1. zinc-blende silicon carbide, hydrogen substituting for carbon: DD-RSH-CAM (3+/+) level relative to the valence band maximum 1.03 eV, (3+/+) level's depth below the conduction band minimum 1.41 eV, (+/0) level relative to the valence band maximum 2.19 eV, (+/0) level's depth below the conduction band minimum 0.25 eV